potassium thallium selenide KTlSe$_{2}$ [I4/mcm]
functional: r2SCAN+rVV10
density: 5.85 g/cm³
energy above competing phases: -48 meV/atom
cohesive energy: 2.98 eV/atom